Simulation summary

At the r2SCAN level, BaPdSb₂ (space group Cmcm, orthorhombic) shows a ρa(300 K) of 31 μΩ·cm, a ρb(300 K) of 100 μΩ·cm and a resistivity parallel to c at room temperature of 24 μΩ·cm.